* beta-Si3N4 (P63/m), Hg on Si's site, charge -3, spin 1/2, about Cs symmetry, nucleus: N with 2 Si at 1.65 Å and 1 Hg at 2.21 Å, 2.21 Å from the atom with the most spin: r²SCAN on HSE06 geometries (remark: this charge is never the stable one) quadrupole coupling eQVzz/h of ¹⁴N -1.41 MHz, net spin on the atom (in its Voronoi cell) 0.154 electrons
* wurtzite AlN, yttrium–yttrium defect pair (Y(Al)–Y(Al)), charge -1, spin 1/2, about Cs symmetry, nucleus: N with 4 Al at 1.87 to 1.94 Å, 3.64 Å from the atom with the most spin: DD-PBE0 on HSE06 geometries (remark: the sign means little, as η is near 1) quadrupole coupling eQVzz/h of ¹⁴N 0.16 MHz
* wurtzite GaN, iron–nitrogen defect pair (Fe(Ga)–N(i)), charge +2, spin 2, about C1 symmetry, nucleus: N with 1 N at 1.18 Å, 1 Fe at 2.04 Å and 1 Ga at 2.24 Å, part of the defect, 2.04 Å from the atom with the most spin: r²SCAN on HSE06 geometries (remark: may be spin-contaminated) quadrupole coupling eQVzz/h of ¹⁴N 3.90 MHz, net spin on the atom (in its Voronoi cell) -0.116 electrons